formula  space group  theory  remark  energy of mixing from SrInN and SrAuN in the P4/nmm structure [meV/atom]
Sr2InAuN2  #99  vdW-DF-C09  doubtful: it includes the strain energy of another functional's geometry  -63.54